{"compound": "TaNbS4", "space_group": "Pm, monoclinic", "method": "HSE06+D3(BJ)", "remark": "doubtful: the cells may differ in a second way, such as a distortion that only some of them made, so their differences needn't come from the stated change", "density of states N(E) averaged over approximately EF ± 0.4 eV [states/eV per atom]": 0.470}
{"compound": "PbO2", "space_group": "Pnma, orthorhombic", "system": "Nb(Pb), 1 in 8", "method": "TM", "density of states N(E) averaged over approximately EF ± 0.4 eV [states/eV per atom]": 0.086}
{"compound": "BaLaTe2", "space_group": "R-3m", "system": "(10-10) surface, 6.7 Å film", "method": "hybrid DFT (HSE06)", "calculated energy band gap [eV]": 0.00}
{"compound": "TiAl3-type Pd3In", "space_group": "I4/mmm", "system": "Lu substituting for Pd (site 1 of 2), 4.17% Lu", "method": "DFT (r2SCAN)", "density of states N(E) averaged over approximately EF ± 0.4 eV [states/eV per atom]": 0.367}